First-principles data

r²SCAN ΔSCF on r²SCAN+rVV10 geometries gives a surface Hf atom (bonded to 6 O, and to F of the adsorbate; 1.6 Å below the adsorbate-free surface's top heavy atom; one of 2 alike) beside intact adsorbed ClF3 on monoclinic HfO$_{2}$(-111) hydroxylated to 2.3 bridged and 2.3 terminal OH groups/nm² (coverage 0.76 per nm²) (remark: its lab check passed, but had no case like this; partly dissociated, with a bond stretched by over 18%; at best metastable, as a reacted form is lower; less sure for a transition metal in a compound) a ΔE$_{B}$(Hf 4f7/2) relative to the substrate line of 0.24 eV, an initial-state contribution to the Hf 4f7/2 core-level shift relative to the substrate peak of 0.05 eV and a Hf 4f7/2 XPS shift due to final-state effects, measured from the substrate's own peak of 0.19 eV.